Compound	Space group	Case	Theory	Remark	Result	experimental value
Al2 Ga1 In1 O6	#8	nitrogen on the oxygen site (N$_{\mathrm{O}}$) (next to 2 Al, 1 Ga and 1 In), sublattice concentration 1/18	PBEsol	-	lattice constant a 12.35 angstrom; lattice parameter b 3.070 angstrom; lattice parameter c 5.911 angstrom; average distance from the dopant site to its 4 nearest neighbors 2.041 angstrom; volumetric strain based on volume per atom 0.530 %	-
Al1 In1 O3	#161	-	PBE+D3(BJ)	-	electron effective mass 0.27 m_e	-
In1 La3	#225	-	PBE+D3(BJ)+SOC	doubtful: it includes the strain energy of another functional's geometry	ΔH$_f$ -0.2 eV per atom	-
NaSrAs	P-62m	neutral As vacancy (next to 6 Na and 3 Sr), 27-atom cell	HSE06+D3(BJ)	doubtful	total magnetic moment per cell 1 μ_B	-
Br2 Co1 Cr1 S2	#25	two-dimensional structure, 2-layer stack	LDA	-	magnetic moment per atom 0.5 μB/atom	-
Co2 Fe1 Pt1	#47	(110) surface, thickness t = 4.2 Å	r2SCAN	-	near-Fermi-level density of states (DOS, window half-width ≈ 0.2 eV) 0.795 states/eV per atom; spin polarization P close to the Fermi level -65.84 %; highest spin magnetic moment among all atomic sites 3.107 μ_B	-
Ca4 Se1 Te3	#221	-	PBEsol	-	static dielectric constant κ 15	-
C4 Ta1 Zr3	#166	neutral hydrogen at an interstitial site (H$_{\mathrm{i}}$), 32-atom supercell	SCAN	-	near-Fermi-level density of states (DOS, window half-width ≈ 0.4 eV) 0.213 states/eV per atom	-
Zr3WRu2Si3	Amm2	(010) surface, 11.8 Å film	PET-MAD-S 1.6 (machine-learned potential)	-	surface energy γ 2.6 J/m^2	-
Ga4 S3 Se1	#8	two-dimensional structure, 2-layer stack	r²SCAN+D3(BJ)	-	electron effective mass 0.24 m_e	-
Sn	Fm-3m	-	PBE	-	lattice constant a 4.829 angstrom; theoretical density 7.003 g/cm^3; mean NN distance 3.414 angstrom; minimum interatomic distance 3.414 angstrom	Sn (β (white, body-centred tetragonal), I41/amd): density 7.29 g/cm³
Cd1 Pb1 S1 Te1	#160	bismuth on the lead site (Bi$_{\mathrm{Pb}}$), sublattice concentration 1/7	mBJ	-	calculated widest DOS gap near the Fermi level E$_F$ 0.891 eV; calculated occupied-unoccupied gap 0.000 eV	-
O2 Sn1	#152	(10$\bar{1}$0) surface, thickness t = 10.6 Å	PBEsol	-	electron affinity χ 6.4 eV	O2 Sn1 (P42/mnm): electron affinity 5 eV
D019 Ti$_3$Al	-	(0001) surface, thickness t = 6.9 Å	WC	doubtful: it includes the strain energy of another functional's geometry	surface energy γ 2.2 J/m^2	-
Mo1 S2 Se2 Ta1	#187	bismuth on the tantalum site (Bi$_{\mathrm{Ta}}$), sublattice concentration 1/4	rev-vdW-DF2	-	substitutional energy 4.6 eV	-
Al1 Ga1 N1 P1	#6	-	PBEsol	-	lattice constant a 5.813 angstrom; lattice parameter b 3.474 angstrom; lattice parameter c 6.034 angstrom	-
Al4 Cu1 Rh1	#97	(100) surface, thickness t = 12.0 Å	PET-OMAD-S (machine-learned potential)	-	surface energy γ 1.7 J/m^2	-
Al1 In2 N3	#156	neutral nitrogen-site vacancy (V$_{\mathrm{N}}$) (site 6 of 6), 48-atom supercell	PBE	-	mean outward NN displacement Δr around the defect 0.069 angstrom; greatest distance moved by any host atom 0.300 angstrom	-
Pt3 Se8 V1	#164	two-dimensional structure, layer number N = 1	PW91	-	magnetic moment per atom 0.1 μB/atom	-
Nb2CP	P63/mmc	-	r2SCAN	-	near-Fermi-level density of states (DOS, window half-width ≈ 0.4 eV) 0.332 states/eV per atom	-
Nb1 S6 W2	#8	-	rev-vdW-DF2	-	calculated energy gap 0.0 eV	-
Au3 Mg1 Zn2	#164	-	r²SCAN+D4	-	ΔH$_f$ -0.4 eV per atom	-
Ti2MnOs	Fm-3m	-	PBE	-	magnetic moment per atom 0.1 μB/atom	-
Hg2 S1 Se1	#156	-	PBE	-	lowest ω$_{opt}$(Γ) (< 0 if imaginary) 22.71 cm^-1	-